Q: What does r²SCAN give for Al1 In2 Lu1 S1 Se5 (#1)?
A: The orientationally averaged electronic relative permittivity ε$_{r}$,∞ is 8.598 and the directionally averaged long-wavelength refractive index is 2.932.

Task: estimate the GGA-PBEsol result for I6 Na1 Rb2 Rh1 (#164).
Answer: orientationally averaged electronic relative permittivity ε$_{r}$,∞ 4.154 and directionally averaged long-wavelength refractive index 2.038

Task: estimate the GGA-PBEsol result for Au3NbSe2Te2 (Cmm2) (remark: doubtful).
Answer: orientationally averaged electronic relative permittivity ε$_{r}$,∞ 10.14 and directionally averaged long-wavelength refractive index 3.184

Q: What does GGA-PBEsol give for Hg1 Mg1 Se1 Te3 Zn2 (#8) (remark: doubtful)?
A: The orientationally averaged electronic relative permittivity ε$_{r}$,∞ is 8.874 and the directionally averaged long-wavelength refractive index is 2.979.

Task: estimate the N12 result for S1 Se1 Tl1 Y1 (#187).
Answer: orientationally averaged electronic relative permittivity ε$_{r}$,∞ 7.443, directionally averaged long-wavelength refractive index 2.728 and refractive index difference n$_{e}$ − n$_{o}$ 0.114

Q: What does GGA-PBEsol give for Hg1 S3 Se1 Zn3 (#160) (remark: doubtful)?
A: The orientationally averaged electronic relative permittivity ε$_{r}$,∞ is 7.456, the κ$_{l}$,avg (300 K) is 4.318 W m⁻¹ K⁻¹, the lattice thermal conductivity perpendicular to the c axis at 300 K is 4.147 W m⁻¹ K⁻¹, the phonon thermal conductivity along the c-axis at 300 K is 4.662 W m⁻¹ K⁻¹, the isotopically pure lattice thermal conductivity κ$_{pure}$ at 300 K, averaged over x, y and z is 4.453 W m⁻¹ K⁻¹ and the directionally averaged long-wavelength refractive index is 2.731.

Task: estimate the GGA-PBEsol result for Ca1 Pb2 Se3 Sr1 Te1 (#6) (remark: doubtful).
Answer: orientationally averaged electronic relative permittivity ε$_{r}$,∞ 9.317 and directionally averaged long-wavelength refractive index 3.052

Task: estimate the r2SCAN+D4 result for Be1 Hg1 Mg2 S4 (#160).
Answer: orientationally averaged electronic relative permittivity ε$_{r}$,∞ 4.898 and directionally averaged long-wavelength refractive index 2.213

Q: What does r2SCAN+D4 give for Cd1 Mg1 S1 Se1 (#156)?
A: The orientationally averaged electronic relative permittivity ε$_{r}$,∞ is 4.820 and the directionally averaged long-wavelength refractive index is 2.195.

Task: estimate the r2SCAN+D3(BJ)-ATM result for GeZr2O6 (Cm).
Answer: orientationally averaged electronic relative permittivity ε$_{r}$,∞ 4.303 and directionally averaged long-wavelength refractive index 2.074

Q: What does GGA-PBEsol give for Ga1 La1 Se2 (#4) (remark: doubtful)?
A: The orientationally averaged electronic relative permittivity ε$_{r}$,∞ is 15.20 and the directionally averaged long-wavelength refractive index is 3.898.

Q: What does AM05 give for N1 O2 Sr1 Ta1 (#99) (remark: doubtful)?
A: The orientationally averaged electronic relative permittivity ε$_{r}$,∞ is 5.687 and the directionally averaged long-wavelength refractive index is 2.385.

Task: estimate the r²SCAN result for Ca2 Ge1 Se4 Sn1 (#10) (biaxially strained by -1.5% in the (001) plane) (remark: doubtful).
Answer: orientationally averaged electronic relative permittivity ε$_{r}$,∞ 9.168 and directionally averaged long-wavelength refractive index 3.028

Q: What does r²SCAN give for Cl2 Hf1 I4 K2 (#12)?
A: The orientationally averaged electronic relative permittivity ε$_{r}$,∞ is 3.494 and the directionally averaged long-wavelength refractive index is 1.869.

Task: estimate the r2SCAN+D3(BJ)-ATM result for ordered In$_{0.25}$Ga$_{0.75}$P (#38).
Answer: orientationally averaged electronic relative permittivity ε$_{r}$,∞ 8.925 and directionally averaged long-wavelength refractive index 2.988

Q: What does GGA-PBEsol give for As2 C1 Sr1 (#166) (remark: doubtful)?
A: The orientationally averaged electronic relative permittivity ε$_{r}$,∞ is 9.605 and the directionally averaged long-wavelength refractive index is 3.099.